Computed values

Σ77 (8-23)[11-2] symmetric tilt grain boundary in diamond-cubic Si | r2SCAN (remark: from thin grains and few k-points, so it can be tenths of an eV off) | highest occupied level relative to the bulk valence band maximum -0.14 eV | E_LUL − E_CBM,bulk 0.27 eV